When the Mössbauer signal from 197Au nuclei in InAu₂MgBa in I4̄m2 is calculated with DFT (r2SCAN), the quadrupole splitting (Au) is 2.09 mm/s, the field gradient Vzz (Au) is 18.7 ×10²¹ V/m² and the field gradient's asymmetry (Au) is 0.56.